When La2Pt3NiGa4 (P-4m2) is calculated with DFT-r2SCAN, the electronic density of states near the Fermi level (within about 0.4 eV) is 0.664 states/eV per atom.